Fe4CoNi15 (P4/mmm), at 12 GPa | r2SCAN meta-GGA | V/N: 10.3 Å³ per atom
strontium fluorosilicate (#148) | r2SCAN meta-GGA | V/N: 13.5 Å³ per atom